Crystal & Symmetry & Method & Result \\
\hline
LiGa(NH$_{2}$)$_{4}$ & P2$_{1}$/c, No. 14 & r2SCAN+rVV10 & m* of holes at 4° from the normal to (001) 1.0 m₀ \\
FeGa$_{2}$Cl$_{8}$ & C2/c, No. 15 & r2SCAN+U+rVV10 & electron DOS mass m$_{de}$ 13 m₀; conduction band effective density of states N$_{c}$ at 300 K 1.2e+21 per cm³; ΔE to next CB (same spin) 0.17 eV; effective hole mass for density of states calculations 19 m₀; VB effective density of states at 300 K 2.2e+21 per cm³; ΔE to next VB (same spin) 0.52 eV \\
La3Zn2In & Cmmm & r2SCAN meta-GGA & colour parameter L* 82; CIELAB a* -3; CIELAB b* (+ yellow, − blue) 1; CIELAB chroma C* 3 \\
Sr$_{5}$SnSi$_{2}$ & I4/mcm, No. 140 & r2SCAN meta-GGA & volume-specific absorption cross-section σ$_{abs}$/V of a small sphere in H₂O (400–700 nm) 15 μm²/μm³; volume-specific absorption cross-section σ$_{abs}$/V of a small sphere in H₂O (700–1350 nm) 3.4 μm²/μm³ \\